CaBi4O6Br2 [I4/mmm] by r²SCAN+D3(BJ) => calculated band gap 0.00 eV